At the r2SCAN+rVV10 level, monoclinic Mn<sub>2</sub>HfSe<sub>6</sub> (C2/m, No. 12) (at 600 K) shows a lattice thermal conductivity κ<sub>L</sub> of an individual 100 nm crystallite along the a axis of 0.78 W/m·K, a κ<sub>L</sub> ∥ b (within one 100 nm grain) of 4.5 W/m·K and a lattice thermal conductivity along the c axis within a single 100 nm grain of 1.3 W/m·K.
At the r2SCAN level, tetragonal AgGaSiS<sub>4</sub> (I-4, No. 82) shows a c<sub>v</sub> at 298 K of 0.453 J/g·K.